First-principles data

According to r²SCAN+rVV10, a shorted capacitor of polar (Pca21) Hf0.5Zr0.5O2 (001) between W(110) electrodes (8 cation planes thick, ordered alloy, bcc W strained to fit the film, single domain, polarization counted from cubic fluorite, with Sn in place of all the outermost cations at its top interface, polarized toward the top interface) (remark: not checked against measurements; an interface reacted) has an E⊥ in the film (normal to the film plane, negative if opposing P) of 3.4 MV/cm.
At the r²SCAN+rVV10 level, an orthorhombic (Pca2_1) Hf0.5Zr0.5O2(001) ferroelectric capacitor with Ti-terminated TiN(111) electrodes at zero bias (8 cation planes thick, ordered alloy, rock-salt TiN strained to fit the film, abrupt single-domain model, polarization counted from cubic fluorite, with Nb in place of all the outermost cations and 1/2 O added for each outermost cation at its top interface, polarized away from the top interface) (remark: not checked against measurements; the film became distorted at an interface) shows an E⊥ in the film (normal to the film plane, negative if opposing P) of -7.2 MV/cm.